Simulation summary

When monoclinic ScZrMo2C3 (Cm, #8) is calculated with DFT-r2SCAN (remark: metallic, and in good metals electrons carry most of the heat), the Pugh ratio (K/G) is 1.81, the longitudinal sound velocity vL is 7.19 km s⁻¹, the vt is 4.06 km s⁻¹, the mean acoustic wave velocity is 4.51 km s⁻¹, the characteristic Debye temperature Θ is 570 K and the minimum phonon thermal conductivity is 1.5 W/m-K.

We ran DFT-r2SCAN on tetragonal LaPdGe (I41md, #109) and found that its elastic modulus c11 is 136 GPa, its elastic modulus c12 is 60.6 GPa, its elastic modulus c13 is 76.9 GPa, its elastic modulus c33 is 156 GPa, its elastic modulus c44 is 23.9 GPa and its elastic modulus c66 is 25.7 GPa.

We ran DFT-r2SCAN on orthorhombic La3IrIn2 (Cmmm, #65) and found that its 5d-projected electron count per La site in the occupied bands is 2.1, its occupied La 5d band center relative to the Fermi level is -2.07 eV, its 4f-projected electron count per La site in the occupied bands is 0.2, its occupied La 4f band center relative to the Fermi level is -1.76 eV, its 5d-projected electron count per Ir site in the occupied bands is 7.9 and its occupied Ir 5d band center relative to the Fermi level is -2.86 eV.

When tetragonal Rb2NaNbTe4 (I-42m, #121) is calculated with r2SCAN + spin-orbit coupling, the valence-band spin-orbit splitting ΔSO is 0.42 eV, the hole-band spin splitting is 0.00 meV, the VB spin-splitting coefficient α is 0.12 eV Å, the spin-splitting energy ΔE (CB) is 0.00 meV and the conduction-band spin-splitting coefficient α is 0.08 eV Å.

When monoclinic Y3Zn4Si2 (C2/m, #12) is calculated with DFT-r2SCAN, the L* is 73, the a* coordinate in CIELAB color space is 3, the CIE b* is 1 and the CIELAB chroma C* is 3.

When Gd3NiGa5 (P-62m) is calculated with DFT-r2SCAN, the unsigned quadrupole coupling constant (QCC) of Ni is 12.1 MHz and the Ni NQR frequency ν_NQR (highest line) is 6.07 MHz.

We ran DFT-r2SCAN on tetragonal YNiCuSn2 (I-4m2, #119) and found that its mean atomic volume is 20 Å3/atom.

When monoclinic C11H11FN2O (P21, #4) is calculated with r2SCAN+rVV10, the 2p-projected electron count per N site in the occupied bands is 3.4, the centroid of the occupied N 2p PDOS (E_VBM = 0) is -4.53 eV, the 2p-projected electron count per F site in the occupied bands is 5.3 and the centroid of the occupied F 2p PDOS (E_VBM = 0) is -5.81 eV.